When the (110) surface of NbP (I41md) (5.9 Å film) is calculated with r2SCAN, the surface formation energy is 2.25 J/m².
We ran PBEsol on trigonal Ag-Cu-Al compound Ag2CuAl(11-20) surface (P3m1) (7.1 Å thin film) and found that its surface formation energy is 1.24 J/m².
When the (100) face of tetragonal HfTiO4 (hafnium titanium oxide) (I-4m2) (3.9 Å thin film) is calculated with PBE+U, the surface formation energy is 0.73 J/m².
When rhombohedral In2CO(11-20) surface (R3m) (3.7 Å thin film) is calculated with PBE, the surface formation energy is 0.74 J/m².
We ran rigid-ion Morse (force field) on B1 CaO(110) surface (10.2 Å thin film) and found that its surface formation energy is 1.47 J/m². Measurements on CaO (Fm-3m) find a mean surface energy of 1.31 J/m² (heat of solution).
When the (11-20) face of hexagonal ZrNbN2 (zirconium niobium nitride) (P-6m2) (9.2 Å thin film) is calculated with PBE, the surface formation energy is 2.30 J/m².
We ran PBEsol on the (11-20) face of rhombohedral GaAlO3 (gallium aluminum oxide) (R3m) (10.8 Å thin film) and found that its surface formation energy is 1.53 J/m².
When δ-SnAu(10-10) surface (7.5 Å thin film) is calculated with LDA (remark: doubtful: it includes the strain energy of another functional's geometry), the surface formation energy is 0.95 J/m².